Simulation summary

Crystal & Space group & System & Theory & Remark & Result \\
\hline
amorphous InGaZnO4 (cooled at 3 K/ps) & - & Zn atom (bonded to 4 O; 3.31 Å from the defect) at an O vacancy (charge 0; the missing O was bonded to 1 In, 1 Ga and 2 Zn; nearest metals Zn at 1.4 Å, Zn at 1.7 Å, In at 2.3 Å, Ga at 2.7 Å and Ga at 3.1 Å) & LAK on r²SCAN geometries & such values missed their lab check; a learned potential made the glass; includes a lasting rearrangement of the glass & quadrupole coupling C_Q of ⁶⁷Zn -27.2 MHz \\
Ga-Zn-O in the amorphous phase (Ga:Zn at. ratio 1:5) & - & O atom (bonded to 1 Ga and 2 Zn; 3.83 Å from the defect) at an O vacancy (charge 0; the missing O was bonded to 4 Zn; nearest metals Zn at 1.6 Å, Zn at 1.7 Å, Zn at 1.7 Å, Zn at 1.9 Å and Zn at 3.7 Å) & DFT (r2SCAN) & not checked against measurements; a learned potential made the glass; with the core hole its sign may differ & initial-state O 1s binding-energy shift (relative to its element's mean in the defect-free film) -0.24 eV; initial-state O 1s binding-energy shift (relative to the same atom without the defect) -0.04 eV \\
copper & No. 225 & Ni substituting for Cu at an intrinsic stacking fault (ISF) on (111) & RPBE on r²SCAN geometries & not checked against measurements & segregation energy (on the site nearest the fault plane, negative if bound) 0.023 eV; segregation energy (on the lowest site near the fault, negative if bound) -0.004 eV \\
wurtzite GaN & P63mc & Cr on Ga's site, charge 0, spin 3/2, about C1 symmetry, nucleus: Ga with 4 N at 1.94 to 1.96 Å, 3.21 Å from the atom with the most spin & hybrid DFT (HSE06) & the isotropic part lacks core polarization & isotropic ⁶⁹Ga hyperfine coupling a 17.3 MHz; axial ⁶⁹Ga hyperfine coupling b (A∥ = a + 2b) 1.04 MHz \\
Ge-Te bond breaking by acid hydrolysis (H$_{3}$O⁺, aqueous) in the GeH$_{2}$(OH)-TeGeH$_{3}$ cluster model of GeTe & - & direct reaction in 1 M etchant without forming an adduct, 3 extra explicit solvent waters & B3LYP-D4/C-PCM & this method missed its lab check; probably too high, as the hydronium must stay beside the bond & Gibbs energy rise at 25 °C (between the two points that set ωB97M-V's barrier) 84.6 kJ/mol \\
decomposition of CHCCHCC* to CCCHCC* and H* on the Sc/Si-terminated (010) surface of ScSi indexed with c < a < b & - & - & RPBE//rev-vdW-DF2 & not checked against measurements & reaction energy (each species adsorbed separately) 0.04 eV \\
cleavage of adsorbed SiCl$_{3}$F into adsorbed SiCl$_{2}$F and one Cl adatom on the Si-terminated (021) face of TiSi$_{2}$ in the C49 structure (lattice constants ordered a < c < b) & - & - & rev-vdW-DF2 & not checked against measurements & reaction energy (each species adsorbed separately) -1.14 eV \\
amorphous In2O3 & - & In atom (bonded to 5 O at 2.08 to 2.23 Å) (the lower in coupling of 2 such), defect-free, quenched sample 4 & HSE06 on r²SCAN geometries & such values missed their lab check, which had only other elements; a learned potential made the glass; the sign means little, as η is near 1 & quadrupole coupling C_Q of ¹¹⁵In -98 MHz \\
4H-SiC & P63mc & interstitial Li, 4H polytype, charge +1, no free-carrier scattering, 1e20 defects/cm³ & PBEsol (partly with r²SCAN force constants) + T-matrix and Boltzmann transport & the same calculation in r2SCAN missed its lab check on dopants that give free carriers; the defect's scattering is probably a little low & lattice thermal conductivity at 300 K (perpendicular to c) 362 W/(m K); lattice thermal conductivity at 300 K (along c) 312 W/(m K) \\
SrF2(111) & - & reaction Sr* + F* + C2H6(g) → Sr(C2H5)* + HF(g) at a top Sr atom (originally bonded to 7 F), 1.29 nm² cell & r²SCAN+rVV10 & not checked against measurements & reaction energy of the ligand's uptake 3.31 eV \\
N-incorporated SiO$_{2}$ on Si(001) & - & mean line of the regular Si atoms inside the amorphous SiO2 in a stack & r²SCAN ΔSCF on HSE06 geometries & one small model of the interface; the frozen core made Si's shifts 12% too large in test molecules; includes this model's interface dipole & core-level Si 2p binding-energy shift (relative to the mean line inside the Si) 4.15 eV \\
Lu$_{5}$Pb$_{3}$ & No. 193 & r2SCAN-optimized geometry & r²SCAN+SOC + Boltzmann transport with a constant mean free path & the same calculation in r2SCAN missed its lab check & apparent carrier density from the size of the mean Hall coefficient at 295 K 0.563 ×10²² cm⁻³; Hall mobility at 295 K per nm of mean free path 2.47 cm²/(V s) \\